Simulation summary

## Σ5 (210)[001] symmetric tilt grain boundary in fcc Cu, uniaxial tensile strain along the GB normal, no Poisson contraction, 0 K, 30-site bicrystal, narrowest width 3.6 Å, GB separation 12 Å, cutoff energy 450 eV
r2SCAN meta-GGA results
remark: not checked against measurements; usually a few % past an instability
theoretical tensile strength (peak normal stress): 19.2 GPa